Simulation summary

Calculations on TaNbMo₂ in C2/m with optB88-vdW yield a calculated electronic band gap of 0.00 eV.
With r2SCAN meta-GGA, we obtain for ScAuAg in P4/mmm a V/N of 18.4 Å³/atom.
With MS-PBEl, we obtain for SrZnSi in P6₃/mmc (on the lattice of BaZnSi) an electronic density of states near the Fermi level (within about 0.2 eV) of 0.281 states/eV per atom.
With WC, we obtain for ZrRuTe in F-43m (+2.4% uniaxial strain along [111], other dimensions held) an E_strain of 8.671 meV/atom and a uniaxial stress (+ tensile, − compressive) of 5.289 GPa.
Calculations on Cr2MoSi in Ama2 with BEEF-vdW yield a formation energy from the elements of -0.27 eV/atom.
Calculations on Sc₂InAlN₄ in P2/m with SG4 yield a formation energy from the elements of -1.14 eV/atom.
With r2SCAN meta-GGA, we obtain for TiHf2B6 in P6/mmm (on the lattice of ScHf2B6) a resistivity ρ at 300 K of 7.2 μΩ cm.
With PET-OMAD-S (machine-learned potential), we obtain for AuRhCu₂ in P4/mmm (remark: doubtful: it relaxed to a cell whose proportions differ from the given one's by over 8%) an isotropic shear modulus μ (Hill approximation) of 48.25 GPa, a Hill-averaged Young's modulus of 132.9 GPa, a C11 of 245.1 GPa, a C12 of 135.4 GPa, a C13 of 171.9 GPa and a C33 of 187.4 GPa.